With transition-state theory on optB88-vdW//r2SCAN+rVV10, we obtain for the reaction Hf(NMe2)4 → C8H23HfN4* + H* (by C-H scission; Hf(NMe2)4 = tetrakis(dimethylamido)hafnium) at a full inhibitor layer of aniline (bound by aniline → C6H6N* + ½ H2; 2.0 per nm²) on clean tungsten (110) surface (1.48 nm² cell, gas at 10 Pa) (remark: not checked against measurements; its electronic state is in doubt; with estimated vibrations) an Arrhenius activation energy referenced to the adsorbed state at 250 °C of 0.47 eV and a lg(k/s⁻¹) for the reaction starting from the adsorbed state, 250 °C of 4.0.

Calculations on the reaction [C6H5S]* + HfCp(NMe2)3 → NMe2* + [C6H5S]Hf(C5H5)(NMe2)2 (HfCp(NMe2)3 = (cyclopentadienyl)tris(dimethylamido)hafnium) at a full inhibitor layer of benzenethiol (bound by PhSH → C6H5S* + ½ H2; 5.4 per nm²) on clean copper (111) surface (1.48 nm² cell, gas at 10 Pa) with transition-state theory on r2SCAN+rVV10 (remark: not checked against measurements; a surface atom is drawn up, over an unknown barrier; an inhibitor lifts off the surface, over an unknown barrier; from a constrained structure, not a true saddle; with estimated vibrations) yield an Arrhenius activation energy referenced to the adsorbed state at 250 °C of 2.13 eV, a log10 of the forward prefactor in s⁻¹ at 250 °C, with the adsorbed state as the initial state of 12.7, a lg(k/s⁻¹) for the reaction starting from the adsorbed state, 250 °C of -7.8, a log10(k_rev/s⁻¹) at 250 °C of 8.7 and a lg(r_f / s⁻¹) per site, reverse reaction excluded, T = 250 °C of -17.6.

With transition-state theory on r2SCAN+rVV10, we obtain for the reaction MoCl5 → MoCl4* + Cl* at a full inhibitor layer of acetic acid (bound by AcOH → C2H3O2* + ½ H2; 7.6 per nm²) on clean ruthenium (0001) surface (1.57 nm² cell, gas at 10 Pa) (remark: not checked against measurements; each molecule is taken to wait as the bound ion; the adsorbed precursor is ionized, so this holds only at about one per cell; the inhibitors move aside, over an unknown barrier; with estimated vibrations) an Arrhenius activation energy referenced to the adsorbed state at 400 °C of 2.22 eV, a log10 of the forward prefactor in s⁻¹ at 400 °C, with the adsorbed state as the initial state of 11.4, a lg(k/s⁻¹) for the reaction starting from the adsorbed state, 400 °C of -5.2 and a lg(r_f / s⁻¹) per site, reverse reaction excluded, T = 400 °C of -6.6.

Calculations on the reaction O-H* + HfCpCl3 → O-Hf(C5H5)Cl2* + HCl (HfCpCl3 = trichloro(cyclopentadienyl)hafnium) on methyl-terminated amorphous SiO2 with residual OH (2.8 Si-CH3 and 1.4 OH per nm²), a model of SiOCH (1.45 nm² cell, gas at 10 Pa) with transition-state theory on r2SCAN+rVV10 (remark: this method missed its lab check on sticking probabilities; one patch of a glass that a learned potential made; the slab may have a lower form) yield an Arrhenius activation energy referenced to the adsorbed state at 250 °C of 0.36 eV, a log10 of the forward prefactor in s⁻¹ at 250 °C, with the adsorbed state as the initial state of 12.8, a lg(k/s⁻¹) for the reaction starting from the adsorbed state, 250 °C of 9.4, a log10(k_rev/s⁻¹) at 250 °C of 9.3 and a log10 of the reactive sticking coefficient at 250 °C of -2.7.

Calculations on the reaction N-H* + Ge2H6 → N-GeH3* + GeH4 on amorphous Si2N2O surface model with NH2, OH and NH groups at respective areal densities of 1.7, 3.4 and 3.4 nm⁻² (1.18 nm² cell, gas at 10 Pa) with transition-state theory on r2SCAN+rVV10 (remark: this method missed its lab check on sticking probabilities; a higher saddle may lie on the way; an approximate top, which may be no true saddle; its edge-sharing tetrahedra may be unusually reactive; one patch of a glass that a learned potential made; the slab has a lower form; with estimated vibrations) yield an Arrhenius activation energy referenced to the adsorbed state at 250 °C of 1.73 eV, a log10 of the forward prefactor in s⁻¹ at 250 °C, with the adsorbed state as the initial state of 11.8, a lg(k/s⁻¹) for the reaction starting from the adsorbed state, 250 °C of -4.8, a log10(k_rev/s⁻¹) at 250 °C of -0.5 and a log10 of the reactive sticking coefficient at 250 °C of -17.3.

Calculations on the reaction Mo(cht)(CO)2* + H2 → Mo(cht)(CO)2(H2) (which leaves the surface) on NH2/NH-terminated amorphous Si3N4 (4.3 and 4.3 groups/nm², respectively) following the adsorption step Mo(cht)(CO)3 → Mo(cht)(CO)2* + CO (1.16 nm² cell, gas at 10 Pa) with transition-state theory on rev-vdW-DF2//r2SCAN+rVV10 (remark: not checked against measurements; a lower path may exist; its edge-sharing tetrahedra may be unusually reactive; one patch of a glass that a learned potential made; the slab has a lower form) yield an Arrhenius activation energy referenced to the adsorbed state at 250 °C of 1.05 eV, a lg(k/s⁻¹) for the reaction starting from the adsorbed state, 250 °C of 1.9, a log10(k_rev/s⁻¹) at 250 °C of 9.0 and a log10 of the reactive sticking coefficient at 250 °C of -11.3.

Calculations on the reaction [C6H6N]* + WF6 → F* + [C6H6N]WF5 at a full inhibitor layer of aniline (bound by aniline + OH* → C6H6N* + H2O; 4.5 per nm²), less one molecule per cell, on amorphous Al2O3 with 7.2 OH/nm² (1.11 nm² cell, gas at 10 Pa) with transition-state theory on optB88-vdW//r2SCAN+rVV10 (remark: not checked against measurements; from a constrained structure, not a true saddle; one patch of a glass that a learned potential made; the slab has a lower form; with estimated vibrations) yield an Arrhenius activation energy referenced to the adsorbed state at 400 °C of 1.40 eV, a lg(k/s⁻¹) for the reaction starting from the adsorbed state, 400 °C of 2.8 and a log10 of the reactive sticking coefficient at 400 °C of -9.6.

With transition-state theory on optB88-vdW//r2SCAN+rVV10, we obtain for the reaction PhNMe2 → C8H10N* + H* (by C-H scission, on the surface's metal atoms; PhNMe2 = N,N-dimethylaniline) on pristine TiN(100) (1.16 nm² cell, gas at 10 Pa) (remark: r2SCAN+rVV10 missed its lab check on sticking probabilities) an Arrhenius activation energy referenced to the adsorbed state at 250 °C of 1.52 eV, a lg(k/s⁻¹) for the reaction starting from the adsorbed state, 250 °C of -2.1, a log10(k_rev/s⁻¹) at 250 °C of 6.6 and a log10 of the reactive sticking coefficient at 250 °C of -8.0.